Computed values

| Formula | Symmetry | Case | Functional | Result |
|---|---|---|---|---|
| LiAgF4 | I4/mcm | - | r²SCAN+rVV10 | net magnetization 0.00 Bohr magnetons per atom |
| Cu₃S₂ | R-3m, rhombohedral | (0001) surface plane | DFT-PBEsol | surface energy γ 0.24 J/m^2 |
| SrMgSbF | R-3m, rhombohedral | - | r²SCAN+rVV10 | calculated density 4.19 g/cm³; E_hull (compound itself excluded from the hull) 96 meV per atom; cohesive energy Ec 3.95 eV per atom |
| monoclinic NbO(PO₄) | P2₁/c, monoclinic | - | DFT (r2SCAN) | formation energy from the elements -2.69 eV per atom |
| Na₃Bi₂O₆ | P2/c, monoclinic | - | DFT (r2SCAN) | shear modulus G 31 GPa; tensile modulus 81 GPa |
| Hf₂Ta₆N₉ | P-6m2, hexagonal | - | DFT (r2SCAN) | mean atomic volume 12.2 Å³ per atom |
| Mg₃Hf₄ZrN₈ | P-4m2, tetragonal | - | revTPSS | formation energy from the elements -1.61 eV per atom |
| Sc₂Pd₆B | R-3m, rhombohedral | (11-20) surface plane | DFT (r2SCAN) | work function 4.52 eV |